Crystal & Symmetry & System & Method & Remark & Result \\
\hline
β-gallium oxide & C2/m, no. 12 & ($\mathrm{Sn_{Ga}}$–$\mathrm{Li_{Ga}}$) defect complex, lowest formation energy configuration for each q & HSEsol & not checked against measurements & transition level above valence band (0/-1) 1.11 eV; pressure coefficient of the transition level's height above the valence band (0/-1) -1 meV/GPa; pressure coefficient of the transition level's depth below the conduction band (0/-1) 45 meV/GPa \\
hafnium carbide & Fm-3m, no. 225 & Re diffusion via vacancies, Hf-substitutional, in a pair with V_Hf, rich limits at Δμ$_i$ = 0 or zero vacancy formation energy, whichever is reached first, without other compounds & RPBE on r²SCAN geometries & the same calculation in r2SCAN missed its lab check; a lower path may be missing; diffusion in real samples may be far faster & activation energy of diffusion with equilibrium vacancies (Hf-rich) 11.41 eV; activation energy of diffusion with equilibrium vacancies (C-rich) 10.29 eV \\
CHCCHCCHC* → CHCCHCCH* + C* on Rh(100) & - & - & rev-vdW-DF2 & not checked against measurements & reaction energy (each species adsorbed separately) -0.25 eV \\
gaseous Bi(OMe)3 & - & name: trimethoxobismuth & binary-encounter-Bethe (BEB) theory on Hartree-Fock orbitals with an ωB97M-V threshold & not checked against measurements & electron-impact ionization rate coefficient (Maxwellian electrons, kT = 2 eV) 3.4e-16 m³/s; electron-impact ionization rate coefficient (Maxwellian electrons, kT = 3 eV) 2.9e-15 m³/s; electron-impact ionization rate coefficient (Maxwellian electrons, kT = 5 eV) 2e-14 m³/s \\
reaction HCOOH* → COOH* + H* on Ru(10-15) precovered with 0.6 p-cymene per nm² & - & 1.69 nm² cell, cymene: p-cymene & harmonic transition-state theory on optB88-vdW//rev-vdW-DF2 & the same calculation in rev-vdW-DF2 missed its lab check on clean surfaces' barriers; an adsorbed state may be short-lived; the search may have missed a lower arrangement of the layer & log10 of the forward rate constant in s⁻¹ (200 °C) 9.8; log10 of the forward rate constant in s⁻¹ (300 °C) 10.4; log10 of the forward rate constant in s⁻¹ (400 °C) 10.9 \\
Ti(CH3CH(CH3)O)4 adsorbed on Si-terminated C54-TiSi2(111) precovered with 7.7 CH3 per nm² & - & surface cell area 1.82 nm² & rev-vdW-DF2 & the surface itself rearranges; an adsorbed state may be short-lived & net Bader charge on the adsorbate -0.02 e; work function change on adsorption -0.48 eV; highest harmonic wavenumber of the adsorbate 3025 cm-1 \\
bare buckled-dimer Ge(100)-p(2×2) surface & - & band of the wag of CH2 bonded to C and N (mixed with the umbrella of CH3 bonded to C; 4 modes per cell) at the reacting site after the step Hf(NEtMe)4 → Hf(NEtMe)3* + NEtMe*, cell area 1.3 nm² & r²SCAN+rVV10 & the product may have lower forms & share of the named motion in the band 59 % \\
In(OH)$_2$(H$_2$O)–AsH$_2$ + H2O (aqueous In–As cleavage, InAs cluster model) & - & hydrolysis pathway, in pure water, 4 extra water molecules treated explicitly & LC-ωPBE-D3(BJ)/SMD//B3LYP-D4 & this method missed its lab check; the change with temperature is unreliable; the metal has fewer neighbors than in many solids, so may react far more easily than its film; the metal may hold too few waters; ωB97M-V's barriers on metals are below measured ones & log10 of the Eyring rate per bond in s⁻¹ (80 °C, in pure water) 0.2; log10 of the Eyring rate per bond in s⁻¹ (160 °C, in pure water) 0.6 \\
amorphous SiO$_2$ slab bearing 4.1 OH per square nanometer of surface & - & band of the symmetric Si-O stretch of OH bonded to Si (mixed with the Si-O stretch of OH bonded to Si; one mode per cell), cell area 1.5 nm² & PBEsol & not checked against measurements; one small patch, and a learned potential made the glass & infrared intensity (per cell, field normal to the surface) 12 km/mol \\
added Na atom in a-Ta$_2$N & - & starting positions at the largest voids, after relaxation, mean over sites & RPBE on r²SCAN geometries & not checked against measurements; a learned potential made the glass; the glass settled further at some sites; an estimate, as the glass settled further at some sites & solution energy (against bulk Na) 1.77 eV \\
SiH$_3$ adsorbed on a silicon-terminated Mo$_3$Si(110) slab precovered with 8.9 chlorine atoms per nm² & - & surface cell area 1.35 nm² & rev-vdW-DF2 & the layer rearranges into a higher form than its reference, and a lower one may exist & shortest bond from adsorbate Si to surface Si 2.39 Å; Si-H bond length within the adsorbate 1.49 Å \\
clean wurtzite ZnO(10-10) & - & ordered monolayer of the thiol C12H10S (R-SH → RS* + H*, R = biphenyl-4-yl, H* on a surface anion) & rev-vdW-DF2 & this kind of calculation missed its lab check & packing density with the lowest energy per molecule (out of 2.39, 2.98 and 3.98) 2.98 molecules/nm² \\